Task: estimate the DFT-r2SCAN result for MgCuGa (space group Pnma).
Answer: Drude plasma frequency 5.82 eV, Fermi velocity vF (rms) 8.52 ×10⁵ m/s, bulk resistivity × electron mean free path 13.0 ×10⁻¹⁶ Ω m², plasma frequency along the direction where it is lowest 5.18 eV, max. plasma freq. 6.37 eV and product of resistivity and electron mean free path along the most favourable axis 10.8 ×10⁻¹⁶ Ω m²

Q: What does DFT-r2SCAN give for AsC2GaTa4 (space group P-6m2)?
A: The mean ε2 over 800–2500 nm (interband only, no Drude term) is 37.

Q: What does DFT-r2SCAN give for Al4MnRh5 (space group P4/mmm)?
A: The mean atomic volume is 13.4 A^3/atom.

Task: estimate the DFT-r2SCAN result for chromium gallium carbide (space group R3m).
Answer: main component Vzz of the EFG tensor at Ga -11.5 ×10²¹ V/m², Ga-site field-gradient asymmetry parameter 0.14, Ga quadrupolar coupling constant CQ (absolute value) 47.7 MHz, highest nuclear quadrupole resonance frequency of gallium 23.9 MHz, main component Vzz of the EFG tensor at C -0.54 ×10²¹ V/m² and C-site field-gradient asymmetry parameter 0.36

Q: What does DFT-r2SCAN give for LaPd2Ag (space group R-3m)?
A: The mean ε2 over 800–2500 nm (interband only, no Drude term) is 22.

Task: estimate the DFT-r2SCAN result for Co4InY (space group F-43m).
Answer: mean atomic volume 14.8 A^3/atom

Task: estimate the DFT-r2SCAN result for BiCCe3 (space group Pm-3m).
Answer: Ce 5d partial density of states at the Fermi level per eV per Ce atom 0.68, Ce 4f partial density of states at the Fermi level per eV per Ce atom 1.60, C 2p partial density of states at the Fermi level per eV per C atom 0.069, Bi 6s partial density of states at the Fermi level per eV per Bi atom 0.015 and Bi 6p partial density of states at the Fermi level per eV per Bi atom 0.15

Task: estimate the DFT-r2SCAN result for Ta5W4Mn (space group P4/mmm).
Answer: average atomic basin volume of tantalum from Bader analysis 14.7 Å^3, average atomic basin volume of tungsten from Bader analysis 18.7 Å^3 and average atomic basin volume of manganese from Bader analysis 14.5 Å^3